Relaxed structures from a DFT study of a free-standing 0.87 nm diameter [111] nanowire of OsSi (Pm-3m); 24 atoms per repeat

They can include metastable forms, forms that only their symmetry keeps from distorting, and reference structures, such as a clean host or a free molecule. Many lattices were held, and may come from another functional.

A wire (12 Os and 12 Si atoms), relaxed in PBEsol:
24
Lattice="5.0916 0 0 0 18.3 0 0 -9.15 15.8483" pbc="T F F"
Si 4.274 3.457 4.502
Si 0.818 5.693 4.502
Os 1.686 3.42 4.659
Os 3.406 5.73 4.659
Si 0.849 2.095 6.492
Si 4.243 7.055 6.492
Os 3.394 2.266 6.591
Os 0 4.575 6.628
Si 2.546 4.575 6.561
Os 1.697 6.884 6.591
Os 0.012 1.17 8.556
Si 4.243 3.395 8.606
Os 1.697 3.452 8.572
Os 3.394 5.698 8.572
Si 0.849 5.755 8.606
Os 5.08 7.98 8.556
Si 2.515 1.052 8.667
Si 2.577 8.098 8.667
Si 0.88 2.17 10.604
Os 3.383 2.325 10.557
Os 0 4.575 10.59
Os 1.709 6.825 10.557
Si 4.212 6.98 10.604
Si 2.546 4.575 10.788

A wire (12 Os and 12 Si atoms, spin-polarized), relaxed in r2SCAN:
24
Lattice="5.0916 0 0 0 18.3 0 0 -9.15 15.8483" pbc="T F F"
Si 4.269 3.458 4.516
Si 0.823 5.692 4.516
Os 1.673 3.413 4.643
Os 3.418 5.737 4.643
Si 0.85 2.115 6.504
Si 2.546 4.575 6.549
Si 4.242 7.035 6.504
Os 3.395 2.259 6.587
Os 0 4.575 6.628
Os 1.697 6.891 6.587
Os 0.023 1.153 8.559
Si 4.243 3.385 8.611
Os 1.697 3.453 8.572
Os 3.394 5.697 8.572
Si 0.849 5.765 8.611
Os 5.068 7.997 8.559
Si 2.519 1.065 8.661
Si 2.573 8.085 8.661
Si 0.875 2.182 10.596
Os 3.37 2.314 10.57
Os 0 4.575 10.598
Os 1.721 6.836 10.57
Si 4.217 6.968 10.596
Si 2.546 4.575 10.765
